| Crystal | Case | Method | Si-N distance (bond to the leaving group) [Å] |
|---|---|---|---|
| aqueous Si(OSi(OH)3)(OH)2-NHSiH3 | before any attack on the bond shown by the dash | B3LYP-D4/C-PCM | 1.702 |